Simulation summary

optB88-vdW//r2SCAN+rVV10 run on amorphous HfO2 slab terminated by 6.7 F per nm², HfCl4 adsorbed, 1.19 nm² cell (remark: not checked against measurements; includes a rearrangement of the surface; one patch of a glass that a learned potential made; the slab has a lower form) finished: adsorption energy for molecular (undissociated) adsorption, negative if favorable = -1.64 eV
r2SCAN+rVV10 run on a-SiO2 slab with 4.1 surface OH per nm², bis(ethylcyclopentadienyl)ruthenium adsorbed on a full inhibitor layer of benzoic acid (bound by PhCOOH + OH* → C7H5O2* + H2O; 3.4 per nm²), less one molecule per cell,, 1.45 nm² cell (remark: not checked against measurements; one patch of a glass that a learned potential made; the slab has a lower form) finished: adsorption energy for molecular (undissociated) adsorption, negative if favorable = -1.24 eV